{"compound": "LaPd2Si2", "space_group": "I4/mmm", "system": "under +1.5% of biaxial strain in the (001) plane", "method": "optB88-vdW", "electronic density of states near the Fermi level (within about 0.4 eV) [states/eV per atom]": 0.507}
{"compound": "HfRu intermetallic", "space_group": "Cmmm", "system": "gold replacing ruthenium, under -2% of biaxial strain in the (110) plane, 1 in 16", "method": "r2SCAN meta-GGA", "electronic density of states near the Fermi level (within about 0.4 eV) [states/eV per atom]": 0.343}